DFT results

When a Pca2_1 ZrO₂(001) ferroelectric capacitor with Co-terminated CoSi₂(001) electrodes under short-circuit boundary conditions (8 cation planes in the film, lattice mismatch taken up by straining the CaF2-type CoSi₂, sharp-interface monodomain model, polarization relative to the cubic fluorite parent) is calculated with r²SCAN+rVV10 (remark: the same calculation in HSE06 missed its lab check), the electron barrier (interface that the polarization points away from) is 1.45 eV, the electron barrier (interface that the polarization points toward) is 2.56 eV, the hole barrier (interface that the polarization points away from) is 2.98 eV and the hole barrier (interface that the polarization points toward) is 1.87 eV. We ran DD-PBE0 on interstitial molecular N₂ in amorphous gallium zinc oxide (Ga:Zn = 1:5) (void-adjacent site, q = 0 geometry: N₂ molecule, no metal bond on one N, d(N–Zn) = 2.39 Å for the other, EF = E_CBM, referenced to gas-phase N₂) (remark: a learned potential made the glass; not checked against measurements; without dispersion; one site in one model) and found that its formation energy (charge 0) is 0.69 eV. When an intermediate in the gas-phase ligand-exchange reaction CuI + Zn(C₂H₅)₂ → Cu(C₂H₅) + Zn(C₂H₅)I (multiplicity 1, old and new bonds coexisting, off-pathway) is calculated with ωB97X-D3(BJ), the Cu-I distance (bond that the reaction breaks) is 2.43 Å, the Cu-I Mayer bond order (bond that the reaction breaks) is 0.82, the Zn-C distance (bond that the reaction breaks) is 2.21 Å, the Zn-C Mayer bond order (bond that the reaction breaks) is 0.52, the Cu-C distance (bond that the reaction forms) is 2.04 Å and the Cu-C Mayer bond order (bond that the reaction forms) is 0.56. We ran DD-PBE0 on HSE06 geometries on interstitial Ca (Caᵢ) in c-Si (charge +1, spin 1/2, about C3v symmetry, nucleus: Si with 4 Si at 2.35 to 2.36 Å, 8.07 Å from the atom with the most spin, mean of 6 alike) (remark: probably depends on the cell's size) and found that its net spin on the atom (in its Voronoi cell) is 0.004 electrons. When low-density a-InGaZnO₄ (5.24 g/cm³) with interstitial O (site with a peroxide local minimum at q = 0, O–cation distances 2.18 Å (In) and 2.21 Å (In) at one end, 1.96 Å (Ga) and 2.22 Å (In) at the other) is calculated with HSE06 (remark: a learned potential made the glass; not checked against measurements, and a related check on crystals missed; the RPA puts such levels lower in energy; one site in one model), the transition level below conduction band (0/-2) is 1.34 eV. When one extra Bi atom in 7% F fluorosilicate glass (SiOF) (εF = Eg/2, referenced to the VBM) is calculated with HSE06 on r²SCAN geometries (remark: not checked against measurements; the glass is a bond-switching model), the most stable charge state is 1 e. When the band of the Mo-C stretch of C bonded to Mo and O (the lower in wavenumber of 2 such; one mode per cell) at the reacting site after the step Mo(CO)6 → Mo(CO)5* + CO on β-Si₃N₄(0001) with 6.0 NH₂/nm² and 6.0 NH/nm² (cell area 1.5 nm²) is calculated with rev-vdW-DF2 (remark: such values missed their lab check in r2SCAN+rVV10; the product may have lower forms), the harmonic wavenumber is 421 cm-1. When an O atom (bonded to W) of intact adsorbed WOF4 on (0001)-oriented α-Al₂O₃ with its surface hydroxylated to 15.3 bridging OH per nm² (0.73 nm⁻² coverage) is calculated with r²SCAN on r²SCAN+rVV10 geometries (remark: less sure, as electrons probably drifted into a level that the hole pulls down), the Bader charge of O (with the core hole, counting its charge) is -0.47 e and the adsorbate's gain of Bader electrons with the core hole (which overstates the charge transfer) is 0.29. When the reaction O-[C4H12NSi]* + HfCl4 → O-HfCl3* + [C4H12NSi]Cl at a full inhibitor layer of bis(dimethylamino)dimethylsilane (bound by SiMe2(NMe2)2 + H* → SiC4H12N* + C2H7N; 0.7 per nm²) on SiOCH, modeled as methylated amorphous SiO₂ with 2.8 Si-CH₃ and 1.4 OH per nm² (1.45 nm² supercell) is calculated with optB88-vdW//r²SCAN+rVV10 (remark: not checked against measurements; one patch of a glass that a learned potential made; the slab may have a lower form), the transition-state energy (relative to the separated reactants) is 1.22 eV, the activation barrier (from the adsorbed state) is 1.88 eV, the reaction energy (from the separated reactants to the adsorbed products) is -0.74 eV and the reaction energy (from the separated reactants to the separated products) is 0.20 eV. When SiI₃* on Si-terminated NiSi₂(111) is calculated with r²SCAN+rVV10//rev-vdW-DF2 (remark: the same calculation in rev-vdW-DF2 missed its lab check; some starts fell apart, so it may be short-lived), the formation energy (against HI(g), SiH4(g) and H2(g)) is -3.50 eV. When TaF5 adsorbed on bare Ru(0001) (coverage 0.99 per nm², intact) is calculated with rev-vdW-DF2 (remark: the same calculation in r2SCAN+rVV10 missed its lab check; counts from the monomer, though the vapour can be largely dimers), the adsorption energy (negative if bound) is -0.91 eV. We ran PBEsol on HSE06 geometries on the model's 16 P atoms bonded to three Ga and one Si in the GaP in a stack of pseudomorphic GaP on Si(001) (remark: atoms' shifts narrowly missed their lab check; one small model of the interface) and found that its mean initial-state P 2p binding-energy shift (relative to the mean line inside the GaP) is 0.13 eV, its lowest initial-state P 2p binding-energy shift (relative to the mean line inside the GaP) is 0.12 eV and its highest initial-state P 2p binding-energy shift (relative to the mean line inside the GaP) is 0.15 eV. We ran PBEsol on HSE06 geometries on the model's 5 Si atoms bonded to two Si, one N and one O in the Si in a stack of Si2N2O on Si(001) (remark: atoms' shifts narrowly missed their lab check; one small model of the interface; the frozen core made Si's shifts 12% too large in test molecules) and found that its mean initial-state Si 2p binding-energy shift (relative to the mean line inside the Si) is 1.02 eV, its lowest initial-state Si 2p binding-energy shift (relative to the mean line inside the Si) is 0.70 eV and its highest initial-state Si 2p binding-energy shift (relative to the mean line inside the Si) is 1.30 eV. When a polar o-phase (Pca21) ZrO₂ (001) film with 5 layers of metal ions and vacuum on both sides (polar axis along c, clean surfaces, labeled by the as-cut polarization) is calculated with r²SCAN+rVV10 (remark: not checked against measurements; the film left that phase as it relaxed, and what it became depends on the search), the mean cation Bader charge in cation layer 1 (counted from the polarization's positive face) is 2.60 e, the mean cation Bader charge in cation layer 2 (counted from the polarization's positive face) is 2.67 e, the mean cation Bader charge in cation layer 3 (counted from the polarization's positive face) is 2.67 e, the mean cation Bader charge in cation layer 4 (counted from the polarization's positive face) is 2.67 e and the mean cation Bader charge in cation layer 5 (counted from the polarization's positive face) is 2.57 e. When AlCl3 adsorbed on Al-terminated θ-CuAl2(001) precovered with 15.7 Al per nm² (surface cell area 1.46 nm²) is calculated with RPBE//rev-vdW-DF2 (remark: the same calculation in rev-vdW-DF2 missed its lab check on clean surfaces), the adsorption energy (negative if bound) is -0.96 eV and the change in adsorption energy from the clean surface (positive if weaker) is 0.17 eV. We ran DD-PBE0 on HSE06 geometries on the Y–vacancy complex (YHf–VO) in monoclinic HfO₂ (#14) (charge 0, spin 1/2, on the O site with 3 Hf at a mean 2.08 Å, about C1 symmetry, nucleus: Hf with 6 O at 2.04 to 2.23 Å, 3.45 Å from the atom with the most spin) and found that its net spin on the atom (in its Voronoi cell) is 0.206 electrons.